First-principles data

| Formula | Symmetry | Functional | Result |
|---|---|---|---|
| NiAgAu2 | P4/mmm | DFT-r2SCAN | resistivity × MFP, worst axis 29.9 ×10⁻¹⁶ Ω m² |
| VNi2Ir8 | C2/m | DFT-r2SCAN | resistivity × MFP, worst axis 10.9 ×10⁻¹⁶ Ω m² |
| Sc5Bi3S | P63/mcm | DFT-r2SCAN | resistivity × MFP, worst axis 41.3 ×10⁻¹⁶ Ω m²; degree of transport spin polarisation 14 % |
| FeNi5Pt6 | Immm | DFT-r2SCAN | resistivity × MFP, worst axis 9.80 ×10⁻¹⁶ Ω m²; degree of transport spin polarisation 56 % |
| YSc2Ir3 | P4/mmm | DFT-r2SCAN | resistivity × MFP, worst axis 24.3 ×10⁻¹⁶ Ω m² |
| Y6C2OSe3 | C2/m | DFT-r2SCAN | resistivity × MFP, worst axis 34.2 ×10⁻¹⁶ Ω m² |
| Sc2AsTe | R-3m | DFT-r2SCAN | resistivity × MFP, worst axis 36.9 ×10⁻¹⁶ Ω m² |
| VAgGa | P21/m | DFT-r2SCAN | resistivity × MFP, worst axis 98.5 ×10⁻¹⁶ Ω m² |
| YPd3Ge2 | P6_3/mmc | DFT-r2SCAN | resistivity × MFP, worst axis 32.9 ×10⁻¹⁶ Ω m² |
| PdCu4Zn4 | I4/mmm | DFT-r2SCAN | resistivity × MFP, worst axis 8.28 ×10⁻¹⁶ Ω m² |
| Ca2Mg6Sn3 | P-62m | DFT-r2SCAN | resistivity × MFP, worst axis 61.2 ×10⁻¹⁶ Ω m² |
| PtAuGa4 | P4/mmm | DFT-r2SCAN | resistivity × MFP, worst axis 10.9 ×10⁻¹⁶ Ω m² |
| CaBi3O6 | R-3 | DFT-r2SCAN | resistivity × MFP, worst axis 150 ×10⁻¹⁶ Ω m² |
| Y3NiPt2Zn3 | P-62m | DFT-r2SCAN | resistivity × MFP, worst axis 20.7 ×10⁻¹⁶ Ω m² |
| V2MoCr | P4/mmm | DFT-r2SCAN | resistivity × MFP, worst axis 16.4 ×10⁻¹⁶ Ω m² |
| Ni5B3 | I4/mcm | DFT-r2SCAN | resistivity × MFP, worst axis 18.5 ×10⁻¹⁶ Ω m² |